r²SCAN predicts that Mg2 Pt3 Y2 (R-3m) has a formation energy from the elements of -1.04 eV atom⁻¹.
GGA-PBEsol predicts that Ge1 O5 Pb3 (P-43m) has a formation energy from the elements of -1.29 eV atom⁻¹.
SevenNet-l3i5 (machine-learned potential) gives Mn6CoNi3 (P4mm) a formation energy from the elements of -0.03 eV atom⁻¹.
HSE gives C4 Mo1 Si2 Zr1 (P3m1) a formation energy from the elements of 0.21 eV atom⁻¹.
DFT-LDA gives Pt4NiCd (P4/mmm) a formation energy from the elements of -0.12 eV atom⁻¹.
MACE-MPA-0 (machine-learned potential) gives Li3 Mg1 O1 (Pm-3m) a formation energy from the elements of -0.88 eV atom⁻¹.
SCAN+rVV10 gives TaSn2Pt2Se10 (C2/m) (remark: doubtful: it includes the strain energy of another functional's geometry) a formation energy from the elements of -0.45 eV atom⁻¹.
DFT-LDA gives C1 Hf2 N1 (Pmm2) (remark: doubtful: it includes the strain energy of another functional's geometry) a formation energy from the elements of -1.66 eV atom⁻¹.